Computed values

orthorhombic CuFeMgO4 [Imma]
functional: r²SCAN+U
compression modulus: 171 GPa